[HSE06] Sn3Ge4 in Cm, neutral tin vacancy (V_Sn) (site 1 of 6), germanium-rich, 42 atoms/cell (remark: doubtful: it includes the strain energy of another functional's geometry): E_f = 1.46 eV
[HSE06] Cu4Ca2Si3P in P4mm, neutral copper vacancy (V_Cu) (next to 2 P and 2 Si), relative to the pure elements, supercell of 30 atoms (remark: doubtful: it includes the strain energy of another functional's geometry): E_f = 1.15 eV
[PET-MAD-S 1.6 (machine-learned potential)] Sc2AsTe in P6_3/mmc, neutral scandium vacancy (V_Sc), relative to the pure elements, supercell of 32 atoms: E_f = 2.24 eV
[LDA] PdPt2 in I4/mmm, neutral platinum vacancy (V_Pt), palladium-rich, 27 atoms/cell (remark: doubtful: it includes the strain energy of another functional's geometry): E_f = 1.87 eV
[OFR2] TaBi2NaO6 in R3, neutral tantalum antisite on the sodium site (Ta_Na), relative to the pure elements, supercell of 40 atoms (remark: doubtful: it includes the strain energy of another functional's geometry): E_f = 1.70 eV
[PET-OMAD-S (machine-learned potential)] Zn3Au4Sc in P4/mmm, neutral scandium antisite on the gold site (Sc_Au), relative to the pure elements, supercell of 32 atoms: E_f = -0.16 eV
[r2SCAN+SOC] InCuAgAu in P3m1, neutral copper antisite on the silver site (Cu_Ag), relative to the pure elements, supercell of 36 atoms (remark: doubtful: it includes the strain energy of another functional's geometry): E_f = 0.27 eV
[r2SCAN+D3(BJ)] Sn2S3Se in P3m1, neutral Kr interstitial, 24-atom cell, from the pure elements: E_f = 2.84 eV
[HSE06] PtRh3La2P4 in C222, neutral platinum antisite on the rhodium site (Pt_Rh) (4-fold site), relative to the pure elements, supercell of 30 atoms (remark: doubtful: it includes the strain energy of another functional's geometry): E_f = -0.04 eV
[vdW-DF3-opt1] Sr6AgIn in C2/m, neutral In-on-Sr antisite (13-fold site), 32-atom cell, from the pure elements (remark: doubtful: it includes the strain energy of another functional's geometry): E_f = 0.49 eV
[HSE06] zirconium tetrafluoride (ZrF4), neutral zirconium vacancy (V_Zr) in a sheet, zirconium-rich, 40 atoms/cell (remark: doubtful: it includes the strain energy of another functional's geometry): E_f = 23.71 eV
[PET-OMat-S (machine-learned potential)] TiGe3O8 in P2/m, neutral germanium antisite on the titanium site (Ge_Ti), relative to the pure elements, supercell of 48 atoms: E_f = 4.42 eV
[LDA] HfFePd6 in P4/mmm, neutral Pd-on-Hf antisite, 32-atom cell, from the pure elements: E_f = 3.59 eV
[r²SCAN] SnGe4Si in Cm, neutral tin antisite on the germanium site (Sn_Ge) (site 8 of 8), relative to the pure elements, supercell of 36 atoms (remark: doubtful: it includes the strain energy of another functional's geometry): E_f = 0.18 eV
[r²SCAN] Hf5Ti2C7 in C2/m, neutral C vacancy (site 4 of 4), 42-atom cell, from the pure elements: E_f = 0.96 eV
[r²SCAN] Mg2CoWO6 in R3, neutral W vacancy, 40-atom cell, from the pure elements: E_f = 9.30 eV
[r²SCAN] Cd5PbS3Se3 in Cm, neutral interstitial lithium (Li_i), relative to the pure elements, supercell of 36 atoms (remark: doubtful): E_f = -0.50 eV
[PBEsol] Ti6CN2O3 in P-1, neutral carbon antisite on the nitrogen site (C_N), relative to the pure elements, supercell of 36 atoms (remark: doubtful: it relaxed to a cell whose proportions differ from the given one's by over 8%): E_f = 1.60 eV
[r²SCAN] Sn4In2CuAu in P3m1, neutral tin vacancy (V_Sn) (next to 3 Au and 3 Cu), relative to the pure elements, supercell of 32 atoms (remark: doubtful): E_f = 1.08 eV
[PET-OMAD-S (machine-learned potential)] Zn3Au2PdZr3 in P-62m, neutral interstitial hydrogen (H_i), relative to the pure elements, supercell of 27 atoms: E_f = -0.10 eV
[rVV10] VWS3Se in P3m1, neutral native selenium interstitial (Se_i), relative to the pure elements, supercell of 36 atoms: E_f = 1.98 eV
[PBEsol] L12 lanthanum tristannide in Pm-3m, neutral lanthanum vacancy (V_La), tin-rich, 32 atoms/cell: E_f = 0.09 eV
[PET-OMat-S+D3(BJ) (machine-learned potential)] Be2Cl3I in Cm, neutral chlorine vacancy (V_Cl) (site 1 of 3), relative to the pure elements, supercell of 36 atoms: E_f = 4.55 eV
[rev-vdW-DF2] ZnIr6Ti5 in C2/m, neutral zinc antisite on the iridium site (Zn_Ir) (next to 4 Ir, 6 Ti and 2 Zn), relative to the pure elements, supercell of 24 atoms (remark: doubtful: it includes the strain energy of another functional's geometry): E_f = 1.30 eV